Computed values

Task: estimate the r2SCAN+rVV10 with HSE06 band edges result for TiGa3(101) [I4/mmm] on tellurium dioxide (100) [P41212] (remark: this method failed a lab check: a barrier's change between two metals on one substrate).
Answer: n-type SBH 1.35 eV and p-type SBH 2.77 eV